Calculated properties

Task: estimate the hybrid DFT (HSE06) result for Al-site In (In_Al) in rhombohedral LaAlO3 (space group R-3c) (remark: r2SCAN misplaces the host's 4f levels; the host's gap may be too narrow).
Answer: (+1/0) defect level above the top of the valence band 0.21 eV and (+1/0) defect level below the bottom of the conduction band 5.27 eV

Q: What does HSE06 ΔSCF give for an O atom (bonded to 1 H at 0.98 Å, 1 Si at 1.67 Å and 1 Hf at 2.39 Å; bonded to the added H; 0.8 Å into the amorphous SiO2 from the interface) at interstitial H (charge +1; 1.7 Å into the amorphous SiO2 from the interface) in a stack of monoclinic HfO2(001) on amorphous SiO2 (remark: atoms' shifts narrowly missed their lab check; one small model of the interface)?
A: The change in the same atom's O 1s binding energy on introducing the defect is 3.19 eV.

Task: estimate the r2SCAN+rVV10 result for a shorted capacitor of polar (Pca21) Hf0.5Zr0.5O2 (001) between N-ended TiN(111) electrodes (8 cation planes thick, ordered alloy, rock-salt TiN strained to fit the film, abrupt single-domain model, polarization counted from cubic fluorite, with 1 O removed for each outermost cation at its top interface, polarized toward the top interface, planes counted from the interface that the polarization points away from) (remark: not checked against measurements; an electrode reconstructed).
Answer: local cation–anion polar displacement normal to the interface at cation plane 2 0.24 angstrom, local cation–anion polar displacement normal to the interface at cation plane 3 0.25 angstrom, local cation–anion polar displacement normal to the interface at cation plane 4 0.24 angstrom, local cation–anion polar displacement normal to the interface at cation plane 5 0.24 angstrom, local cation–anion polar displacement normal to the interface at cation plane 6 0.24 angstrom and local cation–anion polar displacement normal to the interface at cation plane 7 0.22 angstrom

Q: What does DFT (r2SCAN) give for an O atom (bonded to 3 In and 1 Zn; 2.75 Å from the defect) at an O vacancy with one H 2.8 Å away (charge -1; as H on metal; the missing O was bonded to 3 In; the metals nearest to the vacant site are In at 1.5 Å, In at 1.9 Å, In at 2.3 Å, In at 2.8 Å and In at 3.4 Å) in a-InZnO (In:Zn = 5:1) (remark: not checked against measurements; a learned potential made the glass; metals trap two of the electrons, and in HSE06 such forms are almost never as stable as charge +1; without the cell's charged background, about 0.2 eV higher per unit of positive charge; with the core hole its sign may differ)?
A: The O 1s XPS binding energy shift (initial-state approximation) referenced to the mean of all O sites in the defect-free film is 0.03 eV and the ΔE_B(O 1s, initial state) with respect to the same site in the defect-free cell is -0.35 eV.

Task: estimate the r2SCAN+rVV10 result for the band of the bend of CH bonded to two C and Hf (mixed with the C-C stretch of CH bonded to two C and Hf; the highest in wavenumber of 5 such; 2 modes per cell) at the reacting site after the step O-Hf(C5H5)(NMe2)(OH)* + H2O → O-Hf(C5H5)(OH)2* + HNMe2 (earlier: HfCp(NMe2)3 binds at O-H and loses NMe2 as HNMe2, then H2O replaces the grafted group's NMe2 with OH, releasing HNMe2) on alpha-cristobalite SiO2 (101) surface carrying 4.9 × 10¹⁴ single silanols/cm² (cell area 1.6 nm²) (remark: such values missed their lab check in r2SCAN+rVV10; the product may have lower forms).
Answer: mean harmonic wavenumber weighted by IR intensity 1463 1/cm and harmonic band position after H → D exchange 1349 1/cm

Task: estimate the DFT (r2SCAN) result for interstitial H near the interface of SiO2 on relaxed Si0.25Ge0.75(001) (depth 0.4 Å in Si0.25Ge0.75 (interface 1), 2-fold Si coordination for q = +1, 1-fold for q = -1) (remark: one site in one model; a metastable level in HSE06; its rebonding leaves an atom further out short of a bond; the same calculation in HSE06 missed its lab check).
Answer: thermodynamic charge transition level ε(0/-1) referenced to the Si0.25Ge0.75 valence band maximum 0.06 eV

Q: What does r2SCAN+rVV10 give for the reaction Sn-O + NH3 → Sn-NH2 + H-O of one molecule with one Sn-O bond in amorphous SnO2 (at one 2.07 Å bond picked as typical, with the attacked Sn bonded to 5 O, and the leaving O to 3 Sn at angles of 113° and 128° to the bond) (remark: a learned potential made the glass; other bonds change too; includes a lasting rearrangement of the glass)?
A: The ZPVE contribution to the reactant-complex energy (w.r.t. the infinitely separated molecule and glass) is 0.13 eV.

Q: What does HSE06 ΔSCF on r2SCAN geometries give for an O atom (neighbours In at 2.07 Å (which has 5 O), In at 2.19 Å (5 O), In at 2.24 Å (5 O), In at 2.46 Å (6 O); 2.88 Å from the defect) at an O vacancy holding one H (charge +1; as H on metal; the missing O was bonded to 4 In; nearest metals In at 2.2 Å, In at 2.3 Å, In at 2.3 Å, In at 2.6 Å and In at 3.9 Å) in amorphous-phase In2O3 (remark: not checked against measurements; a learned potential made the glass; without the cell's charged background, about 0.2 eV higher per unit of positive charge)?
A: The oxygen 1s core-level binding energy minus its mean value in the film without defects is 0.33 eV.

Q: What does r2SCAN+rVV10 give for monolayer NbOFCl (NbOI2 type, ordered Cl/F bridges, metals paired across the chlorine bridges) (coherent reversal path at constant lattice) (remark: not checked against measurements)?
A: The polarization reversal barrier is 10.35 meV per 8-atom cell.

Task: estimate the RPBE ΔSCF on r2SCAN+rVV10 geometries result for a Ni atom (bonded to 4 C, and to 3 Ru of the surface) of intact adsorbed NiCp2 on (2×2)-O/Ru(0001) (0.25 ML, hcp hollow) (surface coverage 0.99 nm⁻²) (remark: its lab check passed, but had no case like this; partly dissociated, with a bond stretched by over 18%; its calibration, in a metal, may not carry over; less sure for a transition metal in a compound).
Answer: Ni 2p3/2 binding energy (referenced to the Fermi level, calibrated to one measured line) 851.79 eV

Q: What does RPBE//rev-vdW-DF2 give for splitting of chemisorbed CHCHCH into adsorbed CHCHC and a hydrogen adatom on Al-terminated NiAl(100)?
A: The E_a from the adsorbed reactant is 2.11 eV.

Q: What does r2SCAN molecular dynamics give for one impact of a neutral 25 eV Ar atom on Si(100)-(2×1):Cl (one Cl per dimer atom) after exchange of 6.8 Cl per nm² for F (θ_i = 0°, b = 1.31 Å from Si at −2.5 Å and 0.63 Å from Si at −3.8 Å relative to the top, T_slab = 0 K) (remark: not checked against measurements; not converged with the k-mesh; one trajectory, not a mean)?
A: The relaxed depth of the Ar that stays, relative to the highest host atom, positive downward is 2.7 angstrom, the distance from the Ar that stays to the nearest Si atom (after relaxing) is 2.87 Å, the number of lost slab bonds between the atoms that remain, after relaxing is 2 and the number of bonds created between the surviving slab atoms after relaxation is 2.

Task: estimate the RPBE//rev-vdW-DF2 result for SiH3 adsorbed on Si-terminated MnP-type RhSi(011) (axes b < a < c) precovered with 4.4 CH2CHCH2 per nm² (surface cell area 1.58 nm²) (remark: the same calculation in rev-vdW-DF2 missed its lab check on clean surfaces; an adsorbed state may be short-lived).
Answer: coverage-induced change in adsorption energy from the clean surface (positive if weaker) 0.86 eV

Q: What does DFT (r2SCAN) give for a Zn atom (bonded to 4 O; to 5 O without the defect; 2.44 Å from the defect) at an O vacancy (charge 0; the missing O was bonded to 1 In and 2 Zn; nearest metals Zn at 1.7 Å, In at 1.8 Å, Zn at 2.4 Å, In at 3.5 Å and In at 3.5 Å) in a-InZnO (In:Zn = 2:1) (remark: not checked against measurements; a learned potential made the glass; includes a lasting rearrangement of the glass; with the core hole its sign may differ)?
A: The Zn 1s XPS binding energy shift (initial-state approximation) referenced to the mean of all Zn sites in the defect-free film is 0.02 eV and the ΔE_B(Zn 1s, initial state) with respect to the same site in the defect-free cell is 0.51 eV.

Task: estimate the r2SCAN+rVV10//rev-vdW-DF2 result for Ir(CH2CHCH2)2* → Ir(CH2CHCH2)(CH2CHCH)* + H* on Ir(111) (remark: the same calculation in rev-vdW-DF2 missed its lab check).
Answer: E_a from the adsorbed reactant 0.34 eV

Task: estimate the DFT (r2SCAN) result for Cr impurity in Ta2N (space group P-31m) (rich limits from the elemental reference phases or the onset of spontaneous vacancy formation, neglecting secondary compound phases) (remark: not checked against measurements).
Answer: Ta-rich equilibrium activation enthalpy of interstitial diffusion, with its most stable site as the zero of energy 6.04 eV and N-rich equilibrium activation enthalpy of interstitial diffusion, with its most stable site as the zero of energy 7.59 eV